First-principles data

Pd(111) with 3.8 Br/nm² on the terrace, etch step *PdBr + *Br → PdBr2(g) (the Pd is an adatom, and takes Br from the terrace), 1.05 nm² cell | r²SCAN+rVV10 (remark: not checked against measurements; r2SCAN+rVV10's magnetism here may be an artefact; the saddle may be that of another motion) | E_act: 0.04 eV | activation energy of the reverse reaction, measured from the adsorbed products: 0.44 eV
amorphous In-Ga oxide (In:Ga = 1:2), In atom (bonded to 6 O; 2.79 Å from the defect) at interstitial H (charge +1; as a hydroxyl; nearest metals Ga at 2.3 Å, Ga at 2.5 Å, Ga at 2.6 Å, In at 2.8 Å and In at 2.9 Å) | r²SCAN (remark: such values missed their lab check, which had only other elements; a learned potential made the glass) | quadrupole coupling constant C_Q of ¹¹⁵In: -126 MHz | asymmetry parameter η of the electric field gradient tensor: 0.59
amorphous SiO2 with 4.1 OH per nm², band of the twist of CH2 bonded to two C (one mode per cell) at the reacting site after the step O-H* + O-Si(nPr)Cl2* → (O)2Si(nPr)Cl* + HCl (earlier: Si(nPr)Cl3 binds at O-H and loses Cl as HCl), 1.5 nm² cell | GGA-PBEsol (remark: not checked against measurements; one small patch, and a learned potential made the glass; the product may have lower forms) | absolute IR intensity A per cell (E-field perpendicular to the surface): 0.1 km/mol
a-InGaZnO (In:Ga:Zn = 1:3:6), O atom (bonded to 2 Ga and 1 Zn; 3.21 Å from the defect) at an O vacancy with one H 3.7 Å away (charge -1; as H on metal; the missing O was bonded to 1 Ga and 3 Zn; the metals nearest to the vacant site are Ga at 1.3 Å, Ga at 1.7 Å, Zn at 2.3 Å, Zn at 3.3 Å and Zn at 3.4 Å) | HSE06 on r²SCAN geometries (remark: such values missed their lab check; a learned potential made the glass; metals trap two of the electrons, and in HSE06 such forms are almost never as stable as charge +1) | ¹⁷O quadrupole coupling C_Q (eQV_zz/h): 4.56 MHz
beta-gallia, substitutional Na on the Ga site (Na_Ga), on the Ga site with 6 O neighbours at a mean 2.00 Å, net spin 1 μB at charge +1 and 0 μB at charge 0 | DD-r²SCAN (remark: such values missed their lab check) | photon energy of vertical emission on electron capture at charge +1, if radiative: 2.38 eV | optical ionization energy (vertical) for electron detrapping from charge 0: 5.11 eV
gas-phase abstraction by NH2 from Al(N(CH3)2)3, giving Al(CH3NCH2)(N(CH3)2)2 + NH3 | ωB97X-D3(BJ) | entropy change of the reaction at 298 K and 1 bar: 20.3 J/(mol K) | zero-point energy correction to the reaction enthalpy: 3.4 kJ mol⁻¹
zinc-blende gallium(III) phosphide, substitutional Ag on the Ga site (Ag_Ga), net spin 1 μB at charge -1 and 0 μB at charge -2 | HSE06 (remark: such energies were too low in their lab check) | photon energy of vertical emission on electron capture at charge -1, if radiative: 1.28 eV | optical ionization energy (vertical) for electron detrapping from charge -2: 1.55 eV | vertical emission energy for radiative capture of a hole by the defect in charge state -2: 0.70 eV | Franck-Condon photoionization energy for hole release from charge -1: 0.98 eV
GeSe with an amorphous structure, reaction Ge-Ge + HF → Ge-F + H-Ge of one molecule with one Ge-Ge bond, at one 2.5 Å bond picked for a low product, with the attacked Ge bonded to 3 Se and 1 Ge, and the leaving Ge to 4 Ge at angles of 82°, 107° and 112° to the bond | r²SCAN+rVV10 (remark: this method missed its lab check on reaction energies; a learned potential made the glass) | energy of the product minus that of the free molecule plus the empty glass: -0.21 eV
α-AlF3(01-12), six-coordinated site, reaction Al(NMe2)2* + F* → Al vacancy + AlF(NMe2)2(g) at a top Al atom (originally bonded to 6 F), 1.92 nm² cell | RPBE//r²SCAN+rVV10 (remark: not checked against measurements; a state may be metastable) | energy cost of releasing the etch product from the surface into the gas phase: 1.50 eV
Si0.5Ge0.5(100)(2×1) with two H per dimer (one on each atom), etch step F2(g) → F (on a further Si) + F (on the site's own Si), with the surface's Ge-Si (the named bond) parted, and Ge-H formed (the first reaction of F2 near the Si-Ge back bond of (*Ge)2(*GeH)SiH), near the site: one Ge that starts bonded to Si at 2.39, Si at 2.40, Si at 2.44 and Ge at 2.45 Å, 1.22 nm² cell | r²SCAN+rVV10 (remark: its k-points omit Γ, so the gap may be too wide; one random arrangement of the alloy) | highest occupied level of the slab relative to the vacuum level before reaction: -5.06 eV | E_LUMO (slab, before reaction, vs. vacuum): -3.38 eV
diamond-cubic germanium, complex formed by a lattice vacancy and the F interstitial (Vac_Ge–F_i), at the measured lattice, charge 0, spin 1/2, about Cs symmetry, nucleus: Ge with 4 Ge at 2.45 Å, 4.0 Å from the atom with the most spin | HSE06 (remark: sensitive to the k-mesh; rough, as it's sensitive to the k-mesh; the isotropic part lacks core polarization) | ⁷³Ge isotropic HF parameter a: -19.1 MHz | ⁷³Ge axial hyperfine parameter b (defined by A∥ = a + 2b): -2.34 MHz
4H-carborundum (P63mc, No. 186), complex formed by substitutional P on the C site and substitutional Ti on the Si site (P_C–Ti_Si), 4H polytype, charge 0, Cs but nearly C3v symmetry | r²SCAN | interatomic distance d_P–Si from the defect P, averaged over 3 adjacent Si atoms: 2.148 angstrom | net integrated spin magnetization: 1 μB